| Compound | Case | Functional | Remark | Principal ²⁹Si hyperfine value (smallest in size) [MHz] | Principal ²⁹Si hyperfine value (middle in size) [MHz] | Principal ²⁹Si hyperfine value (largest in size) [MHz] |
|---|---|---|---|---|---|---|
| 4H-silicon carbide | C–Cl complex (C_Si–Cl_C), 4H polytype, charge +2, spin 1/2, on the hexagonal site of Si and the quasi-cubic site of C, about Cs symmetry, nucleus: Si with 4 C at 1.90 to 1.98 Å, 3.2 Å from the atom with the most spin | HSE06 | the isotropic part lacks core polarization | -110 | -110 | -128 |
| beta-silicon nitride | P–Ti complex (P_Si–Ti_Si), charge -2, spin 1/2, about C1 symmetry, nucleus: Si with 4 N at 1.68 to 1.75 Å, 3.1 Å from the atom with the most spin, the higher in isotropic coupling's size of 2 such | HSE06 | the isotropic part lacks core polarization | -25.2 | -25.6 | -29.8 |